First-principles data

According to r2SCAN+rVV10, Hg3Se2Cl2 (P-4m2) has a largest principal effective mass of holes of 12.47 mₑ, a splitting between the top two valence bands at the VBM of 0.00 eV, a minimum energy separation to the next conduction band for states near the CBM of 2.54 eV, a minimum splitting between the top two valence bands near the VBM of 0.00 eV and an avg. intralayer electron eff. mass of 0.05 mₑ.
At the r2SCAN+rVV10 level, 6R-PbI2 shows a largest principal effective mass of holes of 1.299 mₑ, a splitting between the top two valence bands at the VBM of 0.82 eV and an avg. intralayer hole eff. mass of 1.30 mₑ.
At the r2SCAN+rVV10 level, NbInO3 (R-3) shows a largest principal effective mass of holes of 1.80 mₑ, a splitting between the top two valence bands at the VBM of 3.00 eV, a minimum energy separation to the next conduction band for states near the CBM of 0.09 eV, a minimum splitting between the top two valence bands near the VBM of 2.94 eV and an avg. intralayer hole eff. mass of 0.45 mₑ.
According to r²SCAN, MgSrSi (Pnma) has a largest principal effective mass of holes of 0.55 mₑ, a splitting between the top two valence bands at the VBM of 0.19 eV, a minimum energy separation to the next conduction band for states near the CBM of 0.32 eV, a minimum splitting between the top two valence bands near the VBM of 0.00 eV and a mean effective mass m* of the heavier charge carrier of 0.41 mₑ.
According to r²SCAN, NaAgO (Cmme) has a largest principal effective mass of holes of 2.993 mₑ and a smallest vertical energy distance from the hole band to the next band near the VB edge of 0.93 eV.
At the r2SCAN+rVV10 level, 1T-Lu2CCl2 (P-3m1) shows a largest principal effective mass of holes of 44.75 mₑ, a splitting between the top two valence bands at the VBM of 0.00 eV, a minimum energy separation to the next conduction band for states near the CBM of 3.58 eV, a minimum splitting between the top two valence bands near the VBM of 0.00 eV, an absolute CBM offset between spin channels of 0.00 eV and a magnitude of the exchange splitting of the valence band edge of 0.00 eV.
At the r2SCAN+rVV10 level, molybdomenite (PbSeO3) shows a largest principal effective mass of holes of 7.53 mₑ, a splitting between the top two valence bands at the VBM of 0.61 eV, a minimum energy separation to the next conduction band for states near the CBM of 0.43 eV and a minimum splitting between the top two valence bands near the VBM of 0.24 eV.
According to r²SCAN, Sb4As3O16P (P2_1/m) has a largest principal effective mass of holes of 6.90 mₑ, a splitting between the top two valence bands at the VBM of 0.02 eV, a minimum energy separation to the next conduction band for states near the CBM of 0.00 eV, a minimum splitting between the top two valence bands near the VBM of 0.00 eV, an absolute CBM offset between spin channels of 0.00 eV and a magnitude of the exchange splitting of the valence band edge of 0.00 eV.
At the r²SCAN level, BiLiO2 (Ibam) shows a largest principal effective mass of holes of 10.21 mₑ, a splitting between the top two valence bands at the VBM of 0.08 eV, a minimum energy separation to the next conduction band for states near the CBM of 0.00 eV, a minimum splitting between the top two valence bands near the VBM of 0.00 eV, an absolute CBM offset between spin channels of 0.00 eV and a magnitude of the exchange splitting of the valence band edge of 0.00 eV.
According to r²SCAN, CuMn2LiAs2 (P4_2/nmc) has a largest principal effective mass of holes of 7.42 mₑ, a splitting between the top two valence bands at the VBM of 0.00 eV, a minimum energy separation to the next conduction band for states near the CBM of 0.00 eV, a minimum splitting between the top two valence bands near the VBM of 0.00 eV, an absolute CBM offset between spin channels of 0.00 eV and a magnitude of the exchange splitting of the valence band edge of 0.00 eV.
At the r²SCAN level, TlBO3 (R-3c) shows a largest principal effective mass of holes of 2.36 mₑ, a splitting between the top two valence bands at the VBM of 0.78 eV, a minimum energy separation to the next conduction band for states near the CBM of 3.28 eV, a minimum splitting between the top two valence bands near the VBM of 0.46 eV, an absolute CBM offset between spin channels of 0.00 eV and a magnitude of the exchange splitting of the valence band edge of 0.00 eV.
At the r2SCAN+rVV10 level, Hg5As2I4 (Cc) shows a largest principal effective mass of holes of 7.02 mₑ, a splitting between the top two valence bands at the VBM of 0.09 eV, a minimum energy separation to the next conduction band for states near the CBM of 1.31 eV, a minimum splitting between the top two valence bands near the VBM of 0.00 eV, an absolute CBM offset between spin channels of 0.00 eV and a magnitude of the exchange splitting of the valence band edge of 0.00 eV.
At the r²SCAN level, CaSb2S4 (R-3m) shows a largest principal effective mass of holes of 0.87 mₑ, a density of states effective mass of holes m_dh of 0.78 mₑ, a splitting between the top two valence bands at the VBM of 1.54 eV and a minimum splitting between the top two valence bands near the VBM of 0.79 eV.
At the a calculation of effective masses (r2SCAN on HSE06's structure, without spin-orbit coupling) level, ordered W0.5Mo0.5Te1.5Se0.5 (Pm) (remark: or more) shows a largest principal effective mass of holes of 50 mₑ.
At the r²SCAN level, Ag2Ca3LiP3 (Amm2) shows a largest principal effective mass of holes of 0.67 mₑ, a splitting between the top two valence bands at the VBM of 0.52 eV, a minimum energy separation to the next conduction band for states near the CBM of 0.68 eV, a minimum splitting between the top two valence bands near the VBM of 0.43 eV and a mean effective mass m* of the heavier charge carrier of 0.27 mₑ.
According to r2SCAN+rVV10, wurtz-stannite GaCd2AgSe4 has a largest principal effective mass of holes of 1.66 mₑ, a splitting between the top two valence bands at the VBM of 0.10 eV, a minimum energy separation to the next conduction band for states near the CBM of 1.35 eV, a minimum splitting between the top two valence bands near the VBM of 0.02 eV, an absolute CBM offset between spin channels of 0.00 eV and a magnitude of the exchange splitting of the valence band edge of 0.00 eV.
According to r2SCAN+rVV10, MgCd2TeO6 (P21/c) has a largest principal effective mass of holes of 5.02 mₑ, a splitting between the top two valence bands at the VBM of 0.16 eV, a minimum energy separation to the next conduction band for states near the CBM of 2.41 eV, a minimum splitting between the top two valence bands near the VBM of 0.02 eV, an absolute CBM offset between spin channels of 0.00 eV and a magnitude of the exchange splitting of the valence band edge of 0.00 eV.
At the r²SCAN level, GeCl2 (C2/c) shows a largest principal effective mass of holes of 2.24 mₑ, a splitting between the top two valence bands at the VBM of 0.54 eV, a minimum energy separation to the next conduction band for states near the CBM of 0.00 eV, a minimum splitting between the top two valence bands near the VBM of 0.46 eV, a larger of the average electron and hole effective masses in r2SCAN of 0.61 mₑ and a max(m_e*, m_h*)/min(m_e*, m_h*) from r2SCAN mean effective masses of 1.10.
At the r²SCAN level, ScTeCl (Pmmn) shows a largest principal effective mass of holes of 10.66 mₑ, a splitting between the top two valence bands at the VBM of 1.13 eV, a minimum energy separation to the next conduction band for states near the CBM of 0.00 eV, a minimum splitting between the top two valence bands near the VBM of 1.06 eV and an average in-plane hole effective mass (r2SCAN) of 0.24 mₑ.
According to r²SCAN, CrSI (P4_2/mmc) has a largest principal effective mass of holes of 3.84 mₑ, a splitting between the top two valence bands at the VBM of 0.50 eV, a minimum energy separation to the next conduction band for states near the CBM of 0.07 eV and a minimum splitting between the top two valence bands near the VBM of 0.18 eV.
At the r2SCAN+rVV10 level, wurtzite GaAs (P63mc) shows a largest principal effective mass of holes of 0.79 mₑ, a splitting between the top two valence bands at the VBM of 0.00 eV, a minimum energy separation to the next conduction band for states near the CBM of 0.01 eV, a minimum splitting between the top two valence bands near the VBM of 0.00 eV, a mean effective mass m* of the heavier charge carrier of 0.54 mₑ and an electron–hole directional contrast of 1.2. Measurements on GaAs (F-43m) find a hole mass of 0.47 m_e (averaged mass).
At the r2SCAN+rVV10 level, BiIrTi (F-43m) shows a largest principal effective mass of holes of 0.88 mₑ, a splitting between the top two valence bands at the VBM of 0.00 eV, a minimum energy separation to the next conduction band for states near the CBM of 0.38 eV and a minimum splitting between the top two valence bands near the VBM of 0.00 eV.
At the r2SCAN+rVV10 level, ZnRbP (P4/nmm) shows a largest principal effective mass of holes of 8.51 mₑ, a splitting between the top two valence bands at the VBM of 0.00 eV, a minimum energy separation to the next conduction band for states near the CBM of 0.99 eV, a minimum splitting between the top two valence bands near the VBM of 0.00 eV, an absolute CBM offset between spin channels of 0.00 eV and a magnitude of the exchange splitting of the valence band edge of 0.00 eV.
According to r2SCAN+rVV10, Mn3As2 (Ibam) has a largest principal effective mass of holes of 3.01 mₑ, a splitting between the top two valence bands at the VBM of 0.17 eV, a minimum energy separation to the next conduction band for states near the CBM of 0.01 eV and a minimum splitting between the top two valence bands near the VBM of 0.01 eV.
According to r²SCAN, BeSrO2 (R-3c) has a largest principal effective mass of holes of 4.39 mₑ, a splitting between the top two valence bands at the VBM of 0.00 eV, a minimum energy separation to the next conduction band for states near the CBM of 1.57 eV, a minimum splitting between the top two valence bands near the VBM of 0.00 eV, an absolute CBM offset between spin channels of 0.00 eV and a magnitude of the exchange splitting of the valence band edge of 0.00 eV.
According to r2SCAN+rVV10, PbBr2 (Pnnm) has a largest principal effective mass of holes of 1.42 mₑ, a splitting between the top two valence bands at the VBM of 0.91 eV, a minimum energy separation to the next conduction band for states near the CBM of 0.00 eV, a minimum splitting between the top two valence bands near the VBM of 0.53 eV, a mean effective mass m* of the heavier charge carrier of 1.02 mₑ and an average effective mass m* of the heavier charge carrier relative to that of the lighter one of 2.26.
According to r2SCAN+rVV10, IrSBr (Pmmn) has a largest principal effective mass of holes of 1.30 mₑ, a splitting between the top two valence bands at the VBM of 0.99 eV, a minimum energy separation to the next conduction band for states near the CBM of 0.00 eV, a minimum splitting between the top two valence bands near the VBM of 0.78 eV and an avg. intralayer electron eff. mass of 0.14 mₑ.
According to r²SCAN, LiCaFeN2 (C2/m) has a largest principal effective mass of holes of 36.34 mₑ, a splitting between the top two valence bands at the VBM of 0.35 eV, a minimum energy separation to the next conduction band for states near the CBM of 0.00 eV and a minimum splitting between the top two valence bands near the VBM of 0.15 eV.
According to r²SCAN, MnHgS2 (P-4m2) has a largest principal effective mass of holes of 3.22 mₑ, a splitting between the top two valence bands at the VBM of 0.23 eV, a minimum energy separation to the next conduction band for states near the CBM of 1.60 eV and a minimum splitting between the top two valence bands near the VBM of 0.07 eV.
According to r2SCAN+rVV10, NbS2Br2 (P-1) has a largest principal effective mass of holes of 10.21 mₑ, a splitting between the top two valence bands at the VBM of 1.12 eV, a minimum energy separation to the next conduction band for states near the CBM of 0.44 eV, a minimum splitting between the top two valence bands near the VBM of 0.74 eV, a conduction-band effective mass in the lightest intralayer direction of 0.72 mₑ and an in-plane m*_e,max/m*_e,min of 2.5.
At the r2SCAN+rVV10 level, ZnBe3I4Br4 (C2) shows a largest principal effective mass of holes of 9.95 mₑ, a splitting between the top two valence bands at the VBM of 0.10 eV, a minimum energy separation to the next conduction band for states near the CBM of 1.01 eV, a minimum splitting between the top two valence bands near the VBM of 0.00 eV, an absolute CBM offset between spin channels of 0.00 eV and a magnitude of the exchange splitting of the valence band edge of 0.00 eV.
At the r²SCAN level, Al2Ga4O9 (P-3c1) shows a largest principal effective mass of holes of 2.66 mₑ, a splitting between the top two valence bands at the VBM of 0.18 eV, a minimum energy separation to the next conduction band for states near the CBM of 1.10 eV, a minimum splitting between the top two valence bands near the VBM of 0.00 eV, an absolute CBM offset between spin channels of 0.00 eV and a magnitude of the exchange splitting of the valence band edge of 0.00 eV.